Simulation summary

[r²SCAN] (11-20)-oriented Ag1 Ni1 Pt2 surface (R-3m, rhombohedral), 8.2 Å film: average nearest-neighbour interatomic distance = 2.598 Å, film thickness t from the outermost nuclear positions = 7.226 Å, separation of the closest pair of atoms = 2.511 Å
[GGA-PBEsol] C1 Fe1 Na3 O7 Si1 (P2_1/m, monoclinic) (remark: not the ground state): incompressibility = 70 GPa
[r2SCAN0] Pt1 S10 Sn2 Zr2 (P3m1, trigonal), V(S)× center (site 7 of 10), 45-atom cell: calculated largest energy gap near the Fermi level = 2.142 eV, calculated HOMO-LUMO energy gap ΔE_HL = 2.142 eV
[r2SCAN+SOC] Al1 Y4 Zn3 (Pmmm, orthorhombic), Hf(Y) center (next to 2 Al and 6 Zn), 1 in 16: average DOS within approximately ±0.4 eV of the Fermi level = 0.668 states/eV per atom
[DFT-LDA] ordered ZrW0.5Mo1.5 (R-3m, rhombohedral), Nb(W) center, 1 in 4 (remark: doubtful: it includes the strain energy of another functional's geometry): substitution energy = 0.15 eV
[r²SCAN] Mo4 Nb1 S1 Se9, two-dimensional structure (remark: doubtful): E_vac − E_F = 5.59 eV
[r2SCAN+rVV10] (11-20)-oriented Ba1 Ir1 O6 Sc1 surface (P312, trigonal), 5.3 Å film: E_surf = 0.83 J/m^2
[r²SCAN] Rh2 Sn1 Y1 (P6_3/mmc, hexagonal): lattice parameter along the a axis = 4.458 Å, lattice parameter c = 8.987 Å
[r²SCAN] Al1 Ga5 P2 Sb4 (P1, triclinic): lattice parameter along the a axis = 5.904 Å, unit-cell edge length b = 5.921 Å, lattice parameter c = 9.303 Å
[r²SCAN] VMoRu (P4/nmm), (001) surface, 9.2 Å film: E_vac − E_F = 3.97 eV
[HSE] Hf3Ni2Si4 (C2/m), As substituting for Si (3-fold site), 1 in 12: average DOS within approximately ±0.4 eV of the Fermi level = 0.292 states/eV per atom
[r²SCAN] Al5 In1 Sc6 (Immm, orthorhombic), In(Al)× center (site 1 of 3), 24-atom cell: average DOS within approximately ±0.4 eV of the Fermi level = 0.512 states/eV per atom